Computed values

Within r2SCAN+rVV10, orthorhombic Cs2PdPt (Amm2, No. 38) is found to have a V/N of 34.8 Å³ per atom.

rhombohedral GaN2Sc (R3m, No. 160) was studied in HSE06+D3, where its V/N equals 12.6 Å³ per atom.